Calculated properties

CoBO3 (space group R-3c)
functional: r2SCAN+U
magnetic moment per atom: 0.00 μB per atom

HfTaN2 (space group Pbcm, orthorhombic)
functional: DFT (r2SCAN)
magnetic moment per atom: 0.00 μB per atom